Computed values

At the LAK on r²SCAN geometries level, an In atom (bonded to 4 O; to 5 O without the defect; 1.91 Å from the defect) at an O vacancy (charge 0; the missing O was bonded to 2 In and 1 Ga; nearest metals In at 1.9 Å, In at 1.9 Å, Ga at 3.0 Å, In at 3.1 Å and Ga at 3.5 Å) in amorphous form of InGaZnO4 (remark: such values missed their lab check, which had only other elements; a learned potential made the glass) shows a nuclear quadrupole interaction constant C_Q(¹¹⁵In) of 161 MHz.
According to r²SCAN, an In atom (bonded to 6 O; 3.08 Å from the defect) at an O vacancy holding two H (charge +2; as one H on metal and a hydroxyl; the missing O was bonded to 3 In and 1 Ga; nearest metals In at 2.1 Å, Ga at 2.1 Å, In at 2.4 Å, In at 2.6 Å and In at 3.3 Å) in a-In-Ga-O (cation ratio In:Ga = 2:1) (remark: such values missed their lab check, which had only other elements; a learned potential made the glass) has a nuclear quadrupole interaction constant C_Q(¹¹⁵In) of 132 MHz and an asymmetry parameter of the nuclear quadrupole interaction of 0.09.
At the HSE06 on r²SCAN geometries level, an In atom (bonded to 5 O and 1 H; to 6 O without the defect; 2.08 Å from the defect) at an O vacancy holding one H (charge +1; as H on metal; the missing O was bonded to 4 In; nearest metals In at 2.0 Å, In at 2.3 Å, In at 2.6 Å, In at 2.7 Å and Ga at 3.4 Å) in amorphous In-Ga-Zn-O (In:Ga:Zn = 10:1:1) (remark: such values missed their lab check, which had only other elements; a learned potential made the glass) shows a nuclear quadrupole interaction constant C_Q(¹¹⁵In) of -97 MHz.
At the LAK on r²SCAN geometries level, an In atom (bonded to 5 O; 3.70 Å from the defect) at interstitial H (charge +1; as a hydroxyl; nearest metals Zn at 2.3 Å, Zn at 2.6 Å, Zn at 2.7 Å, In at 2.8 Å and In at 2.8 Å) in amorphous In-Ga-Zn-O (In:Ga:Zn = 4:2:3) (remark: such values missed their lab check, which had only other elements; a learned potential made the glass) shows a nuclear quadrupole interaction constant C_Q(¹¹⁵In) of 126 MHz.
At the r²SCAN with semicore states level, an In atom (bonded to 5 O at 2.05 to 2.26 Å) in amorphous In-Ga-Zn oxide (In:Ga:Zn = 2:1:1) (defect-free, quenched sample 6) (remark: such values missed their lab check, which had only other elements; a learned potential made the glass) shows a nuclear quadrupole interaction constant C_Q(¹¹⁵In) of -153 MHz.
According to LAK on r²SCAN geometries, an In atom (bonded to 5 O at 2.10 to 2.29 Å) in a-In-Ga-O (cation ratio In:Ga = 1:2) (defect-free, quenched sample 2) (remark: such values missed their lab check, which had only other elements; a learned potential made the glass) has a nuclear quadrupole interaction constant C_Q(¹¹⁵In) of 272 MHz.
At the HSE06 on r²SCAN geometries level, an In atom (bonded to 6 O; 2.60 Å from the defect) at interstitial H (charge +1; as a hydroxyl; nearest metals Zn at 2.3 Å, Zn at 2.6 Å, In at 2.6 Å, In at 2.6 Å and Ga at 2.8 Å) in amorphous In-Ga-Zn-O (In:Ga:Zn = 5:1:3) (remark: such values missed their lab check, which had only other elements; a learned potential made the glass) shows a nuclear quadrupole interaction constant C_Q(¹¹⁵In) of 135 MHz.
According to HSE06 on r²SCAN geometries, an In atom (bonded to 4 O; 3.53 Å from the defect) at an O vacancy (charge 0; the missing O was bonded to 3 In; nearest metals In at 1.5 Å, In at 1.9 Å, In at 2.9 Å, In at 3.5 Å and In at 3.7 Å) in amorphous In-Ga-Zn-O (In:Ga:Zn = 4:1:1) (remark: such values missed their lab check, which had only other elements; a learned potential made the glass; the structure isn't a minimum in HSE06) has a nuclear quadrupole interaction constant C_Q(¹¹⁵In) of -254 MHz.